Computed values

compound & symmetry & case & theory & result \\
\hline
A-La₂O₃ & - & N on the O site (6-fold site), site fraction 1/18 & DFT-PBE & cell length a 3.951 angstrom; c-axis lattice parameter 6.204 angstrom; average distance from the dopant site to its 6 nearest neighbors 2.779 angstrom; ΔV/V (per-atom volumes) 0.598 % \\
ZrAl3 & C2/m & - & DFT-r2SCAN & cell length a 5.655 angstrom; lattice constant b 5.656 angstrom; c-axis lattice parameter 9.072 angstrom \\
Ti4Si3Ge & Fmmm & Sc substituting for Ti (site 2 of 2), 1 in 16 & DFT-r2SCAN & cell length a 7.344 angstrom; lattice constant b 7.596 angstrom; c-axis lattice parameter 8.592 angstrom; average distance from the dopant site to its 12 nearest neighbors 2.836 angstrom; ΔV/V (per-atom volumes) 1.244 % \\
C1 Mo1 Ti1 & P3m1 & B on the C site, site fraction 1/9 & DFT-PBE & cell length a 3.020 angstrom; c-axis lattice parameter 4.830 angstrom; average distance from the dopant site to its 6 nearest neighbors 2.166 angstrom; ΔV/V (per-atom volumes) 0.505 % \\